According to DFT (PBEsol), Hf2ZrMoN2 in Amm2, orthorhombic (fixed Hf2TiMoN2 cell) has a N(E) within ~0.2 eV of E_F of 0.475 states/eV per atom.
At the DFT-LDA level, MoWGe4 in F222, orthorhombic shows a N(E) within ~0.2 eV of E_F of 0.435 states/eV per atom.
According to MS2, VNi7Ge2 in I4/mmm, tetragonal has a N(E) within ~0.2 eV of E_F of 0.449 states/eV per atom.
According to r2SCAN+rVV10, ZrTe2 in R-3m has a N(E) within ~0.2 eV of E_F of 0.219 states/eV per atom and an average v_F of 4.288 10⁵ m/s.
At the hybrid DFT (HSE06) level, PtMo2Se2Te4 in P-6m2, hexagonal shows a N(E) within ~0.2 eV of E_F of 0.248 states/eV per atom.
According to DFT (r2SCAN), CrNi6Sb in P4/mmm, tetragonal has a N(E) within ~0.2 eV of E_F of 0.905 states/eV per atom, a spin polarization near the Fermi level of 36.68 % and a maximum atom-resolved spin moment of 2.598 μ_B.
At the DFT (PBEsol) level, Y4Ni2ZnGa in R-3m, rhombohedral shows a N(E) within ~0.2 eV of E_F of 0.643 states/eV per atom, a Voigt–Reuss–Hill shear modulus of 34.17 GPa, a polycrystalline Young's modulus (Hill) of 89.89 GPa, an elastic stiffness constant C11 of 127.7 GPa, an elastic stiffness constant C12 of 59.23 GPa and an elastic stiffness constant C13 of 56.94 GPa.
At the HISS level, Ti2TaV3C4 in P-3m1 (at 16 GPa) (remark: doubtful: the cell isn't fully relaxed) shows a N(E) within ~0.2 eV of E_F of 0.297 states/eV per atom, a spin polarization near the Fermi level of 19.61 % and a maximum atom-resolved spin moment of 1.164 μ_B.